Computed values

compound  space group  case  method  calculated band gap [eV]  experimental value
SnGeSiN4  P21/m  -  HSE03  2.99  -
InAlN2  P3m1  (11-20) surface, 9.9 Å film  HSE06@PBE  2.07  Al0.5In0.5N (alloy, wurtzite, P63mc): optical gap = 2.56 eV (film, sputtered on sapphire, degenerate n-type 10^20-10^21 cm-3, Burstein-Moss shifted)